{"compound": "amorphous indium zinc oxide with an atomic In:Zn ratio of 1:2", "system": "O atom (bonded to 3 In and 1 Zn at 2.01 to 2.19 Å), defect-free, quenched sample 7", "method": "r2SCAN with semicore states", "remark": "such values missed their lab check; a learned potential made the glass; the sign means little, as η is near 1", "nuclear quadrupole coupling constant C_Q of ¹⁷O [MHz]": -1.26}
{"compound": "amorphous gallium zinc oxide with an atomic Ga:Zn ratio of 2:1", "system": "O atom (bonded to 2 Ga and 1 Zn at 1.82 to 2.05 Å), defect-free, quenched sample 8", "method": "LAK on r2SCAN geometries", "remark": "such values missed their lab check; a learned potential made the glass; the sign means little, as η is near 1", "nuclear quadrupole coupling constant C_Q of ¹⁷O [MHz]": 4.46}
{"compound": "amorphous Ga-Zn oxide (Ga:Zn = 1:1)", "system": "O atom (bonded to 2 Ga and 1 Zn at 1.81 to 1.95 Å) (the higher in coupling of 2 such), defect-free, quenched sample 7", "method": "LAK on r2SCAN geometries", "remark": "such values missed their lab check; a learned potential made the glass", "nuclear quadrupole coupling constant C_Q of ¹⁷O [MHz]": 4.75}
{"compound": "amorphous indium zinc oxide with an atomic In:Zn ratio of 1:5", "system": "O atom (bonded to 4 Zn; 2.92 Å from the defect) at interstitial H (charge -1; as a hydroxyl; nearest metals Zn at 2.4 Å, Zn at 2.4 Å, Zn at 2.7 Å, Zn at 2.7 Å and Zn at 3.0 Å)", "method": "HSE06 on r2SCAN geometries", "remark": "such values missed their lab check; a learned potential made the glass; it may ionize in a larger cell; metals trap two of the electrons, and in HSE06 such forms are almost never as stable as charge +1; includes a lasting rearrangement of the glass", "nuclear quadrupole coupling constant C_Q of ¹⁷O [MHz]": -2.39}
{"compound": "In-Ga-Zn oxide (amorphous, 3:2:1 metal atomic ratio)", "system": "O atom (bonded to 2 Ga and 1 Zn at 1.83 to 1.94 Å), defect-free, quenched sample 5", "method": "LAK on r2SCAN geometries", "remark": "such values missed their lab check; a learned potential made the glass", "nuclear quadrupole coupling constant C_Q of ¹⁷O [MHz]": 5.40}
{"compound": "amorphous indium gallium oxide with an atomic In:Ga ratio of 1:2", "system": "O atom (bonded to 2 In and 1 Ga; 2.75 Å from the defect) at an O vacancy holding two H (charge 0; as two H on metals; the missing O was bonded to 2 In and 1 Ga; nearest metals Ga at 1.9 Å, Ga at 2.7 Å, In at 2.9 Å, Ga at 3.2 Å and In at 3.3 Å)", "method": "r²SCAN", "remark": "such values missed their lab check; a learned potential made the glass", "nuclear quadrupole coupling constant C_Q of ¹⁷O [MHz]": 5.90, "quadrupolar asymmetry": 0.26}
{"compound": "In-Ga-Zn oxide (amorphous, 2:3:1 metal atomic ratio)", "system": "O atom (bonded to 2 In and 1 Ga; 3.09 Å from the defect) at an O vacancy with one H 2.9 Å away (charge -1; as H on metal; the missing O was bonded to 2 In and 2 Ga; the metals nearest to the vacant site are Zn at 0.9 Å, In at 2.2 Å, In at 2.4 Å, Ga at 2.6 Å and Zn at 3.4 Å)", "method": "LAK on r2SCAN geometries", "remark": "such values missed their lab check; a learned potential made the glass; metals trap two of the electrons, and in HSE06 such forms are almost never as stable as charge +1", "nuclear quadrupole coupling constant C_Q of ¹⁷O [MHz]": 4.40}
{"compound": "amorphous indium gallium oxide with an atomic In:Ga ratio of 1:5", "system": "O atom (bonded to 3 Ga; 2.96 Å from the defect) at interstitial H (charge -1; as a hydroxyl; nearest metals Ga at 2.6 Å, In at 2.7 Å, Ga at 2.8 Å, Ga at 3.1 Å and Ga at 3.2 Å)", "method": "HSE06 on r2SCAN geometries", "remark": "such values missed their lab check; a learned potential made the glass; metals trap two of the electrons, and in HSE06 such forms are almost never as stable as charge +1; includes a lasting rearrangement of the glass", "nuclear quadrupole coupling constant C_Q of ¹⁷O [MHz]": 6.50}
{"compound": "In-Ga-Zn oxide (amorphous, 4:1:1 metal atomic ratio)", "system": "O atom (bonded to 2 In and 1 Ga; to 2 In and 2 Ga without the defect; 2.51 Å from the defect) at an O vacancy with one H 3.5 Å away (charge -1; as H on metal; the missing O was bonded to 2 In and 1 Ga; the metals nearest to the vacant site are In at 1.7 Å, In at 1.8 Å, In at 2.1 Å, In at 3.0 Å and In at 3.6 Å)", "method": "HSE06 on r2SCAN geometries", "remark": "such values missed their lab check; a learned potential made the glass; it may ionize in a larger cell; metals trap two of the electrons, and in HSE06 such forms are almost never as stable as charge +1", "nuclear quadrupole coupling constant C_Q of ¹⁷O [MHz]": 4.72}
{"compound": "amorphous indium zinc oxide with an atomic In:Zn ratio of 2:1", "system": "O atom (bonded to 2 In and 2 Zn; 3.32 Å from the defect) at an O vacancy (charge +2; the missing O was bonded to 4 In; nearest metals In at 2.1 Å, In at 2.3 Å, In at 2.5 Å, In at 2.6 Å and In at 3.3 Å)", "method": "LAK on r2SCAN geometries", "remark": "such values missed their lab check; a learned potential made the glass", "nuclear quadrupole coupling constant C_Q of ¹⁷O [MHz]": 2.62}
{"compound": "amorphous indium zinc oxide with an atomic In:Zn ratio of 5:1", "system": "O atom (bonded to 3 In; 2.90 Å from the defect) at an O vacancy holding one H (charge +1; as H on metal; the missing O was bonded to 4 In; nearest metals In at 2.0 Å, In at 2.4 Å, In at 2.5 Å, In at 2.7 Å and Zn at 3.1 Å)", "method": "r²SCAN", "remark": "such values missed their lab check; a learned potential made the glass", "nuclear quadrupole coupling constant C_Q of ¹⁷O [MHz]": 2.72, "quadrupolar asymmetry": 0.59}
{"compound": "amorphous In-Ga-Zn oxide (In:Ga:Zn = 3:1:1)", "system": "O atom (bonded to 3 In and 1 Zn; to 3 In without the defect; 3.91 Å from the defect) at an O vacancy holding one H (charge +1; as H on metal; the missing O was bonded to 2 In and 2 Zn; nearest metals Zn at 1.5 Å, In at 2.2 Å, In at 2.3 Å, Zn at 2.3 Å and Zn at 3.4 Å)", "method": "r²SCAN", "remark": "such values missed their lab check; a learned potential made the glass; the sign means little, as η is near 1", "nuclear quadrupole coupling constant C_Q of ¹⁷O [MHz]": 1.99, "quadrupolar asymmetry": 0.99}
{"compound": "amorphous indium gallium oxide with an atomic In:Ga ratio of 1:1", "system": "O atom (bonded to 2 In and 2 Ga; 2.79 Å from the defect) at interstitial H (charge +1; as a hydroxyl; nearest metals Ga at 2.4 Å, Ga at 2.7 Å, In at 2.8 Å, In at 2.8 Å and In at 2.8 Å)", "method": "r²SCAN", "remark": "such values missed their lab check; a learned potential made the glass", "nuclear quadrupole coupling constant C_Q of ¹⁷O [MHz]": -3.28, "quadrupolar asymmetry": 0.51}
{"compound": "amorphous indium gallium oxide with an atomic In:Ga ratio of 2:1", "system": "O atom (bonded to 2 In and 2 Ga; 3.70 Å from the defect) at an O vacancy (charge +2; the missing O was bonded to 3 In and 1 Ga; nearest metals Ga at 1.8 Å, In at 2.1 Å, In at 2.1 Å, In at 2.6 Å and Ga at 3.8 Å)", "method": "LAK on r2SCAN geometries", "remark": "such values missed their lab check; a learned potential made the glass; includes a lasting rearrangement of the glass", "nuclear quadrupole coupling constant C_Q of ¹⁷O [MHz]": -1.28}
{"compound": "amorphous gallium zinc oxide with an atomic Ga:Zn ratio of 1:5", "system": "O atom (bonded to 1 Ga and 2 Zn at 1.83 to 1.96 Å), defect-free, quenched sample 5", "method": "r2SCAN with semicore states", "remark": "such values missed their lab check; a learned potential made the glass", "nuclear quadrupole coupling constant C_Q of ¹⁷O [MHz]": 4.72}
{"compound": "amorphous Ga-Zn oxide (Ga:Zn = 1:2)", "system": "O atom (bonded to 1 Ga and 3 Zn; 3.99 Å from the defect) at interstitial H (charge -1; as H on metal; nearest metals Zn at 1.7 Å, Ga at 1.7 Å, Zn at 2.7 Å, Zn at 3.0 Å and Zn at 3.1 Å)", "method": "HSE06 on r2SCAN geometries", "remark": "such values missed their lab check; a learned potential made the glass; usually not the lowest form at this charge", "nuclear quadrupole coupling constant C_Q of ¹⁷O [MHz]": 3.24}
{"compound": "InGaZnO4 in a low-density amorphous state at 5.53 g/cm³", "system": "O atom (neighbours Ga at 1.93 Å (which has 4 O), Zn at 2.01 Å (4 O), Zn at 2.08 Å (4 O), In at 2.18 Å (5 O); 2.56 Å from the defect) at an O vacancy holding two H (charge 0; as two H on metals; the missing O was bonded to 3 In and 1 Ga; nearest metals Ga at 1.9 Å, In at 2.3 Å, In at 2.4 Å, In at 2.8 Å and Zn at 3.3 Å)", "method": "LAK on r2SCAN geometries", "remark": "such values missed their lab check; a learned potential made the glass; includes a lasting rearrangement of the glass; the sign means little, as η is near 1", "nuclear quadrupole coupling constant C_Q of ¹⁷O [MHz]": -2.30, "quadrupolar asymmetry": 0.91}
{"compound": "amorphous In-Ga oxide (In:Ga = 3:1)", "system": "O atom (neighbours In at 1.99 Å (which has 4 O), In at 2.08 Å (6 O), In at 2.11 Å (4 O); 3.26 Å from the defect) at an O vacancy with one H 3.2 Å away (charge -1; as H on metal; the missing O was bonded to 4 In; the metals nearest to the vacant site are In at 1.8 Å, In at 1.8 Å, In at 2.4 Å, In at 3.8 Å and In at 3.8 Å)", "method": "HSE06 on r2SCAN geometries", "remark": "such values missed their lab check; a learned potential made the glass; metals trap two of the electrons, and in HSE06 such forms are almost never as stable as charge +1", "nuclear quadrupole coupling constant C_Q of ¹⁷O [MHz]": 5.00, "quadrupolar asymmetry": 0.38}
{"compound": "amorphous In-Zn oxide (In:Zn = 1:3)", "system": "O atom (bonded to 1 In and 3 Zn; 3.04 Å from the defect) at interstitial H (charge -1; as H on metal; nearest metals Zn at 1.6 Å, In at 1.9 Å, Zn at 2.4 Å, Zn at 3.1 Å and Zn at 3.4 Å)", "method": "LAK on r2SCAN geometries", "remark": "such values missed their lab check; a learned potential made the glass; usually not the lowest form at this charge", "nuclear quadrupole coupling constant C_Q of ¹⁷O [MHz]": -3.49}
{"compound": "amorphous form of In2O3", "system": "O atom (bonded to 4 In; 3.25 Å from the defect) at an O vacancy holding two H (charge +2; as one H on metal and a hydroxyl; the missing O was bonded to 3 In; nearest metals In at 2.2 Å, In at 2.3 Å, In at 2.4 Å, In at 3.2 Å and In at 3.2 Å)", "method": "r²SCAN", "remark": "such values missed their lab check; a learned potential made the glass", "nuclear quadrupole coupling constant C_Q of ¹⁷O [MHz]": -2.95, "quadrupolar asymmetry": 0.62}
{"compound": "In-Ga-Zn oxide (amorphous, 1:3:2 metal atomic ratio)", "system": "O atom (bonded to 1 In, 1 Ga and 2 Zn at 1.94 to 2.19 Å), defect-free, quenched sample 6", "method": "LAK on r2SCAN geometries", "remark": "such values missed their lab check; a learned potential made the glass", "nuclear quadrupole coupling constant C_Q of ¹⁷O [MHz]": 1.66}
{"compound": "amorphous In-Ga-Zn oxide (In:Ga:Zn = 1:3:6)", "system": "O atom (bonded to 2 Ga and 1 Zn at 1.83 to 2.36 Å), defect-free, quenched sample 5", "method": "r2SCAN with semicore states", "remark": "such values missed their lab check; a learned potential made the glass", "nuclear quadrupole coupling constant C_Q of ¹⁷O [MHz]": 6.26}
{"compound": "In-Ga-Zn oxide (amorphous, 1:4:1 metal atomic ratio)", "system": "O atom (bonded to 3 In; 2.89 Å from the defect) at interstitial H (charge -1; as H on metal; nearest metals Ga at 1.7 Å, Zn at 1.9 Å, Zn at 2.6 Å, Ga at 3.1 Å and Ga at 3.3 Å)", "method": "r²SCAN", "remark": "such values missed their lab check; a learned potential made the glass; usually not the lowest form at this charge", "nuclear quadrupole coupling constant C_Q of ¹⁷O [MHz]": 3.99, "quadrupolar asymmetry": 0.80}
{"compound": "amorphous In-Ga-Zn oxide (In:Ga:Zn = 2:1:3)", "system": "O atom (bonded to 1 Ga and 2 Zn; 2.46 Å from the defect) at an O vacancy holding one H (charge -1; as H on metal; the missing O was bonded to 1 In, 1 Ga and 1 Zn; nearest metals Zn at 1.7 Å, Ga at 1.7 Å, In at 2.3 Å, In at 2.8 Å and Zn at 3.2 Å)", "method": "LAK on r2SCAN geometries", "remark": "such values missed their lab check; a learned potential made the glass; it may ionize in a larger cell; metals trap two of the electrons, and in HSE06 such forms are almost never as stable as charge +1; the sign means little, as η is near 1", "nuclear quadrupole coupling constant C_Q of ¹⁷O [MHz]": -4.24}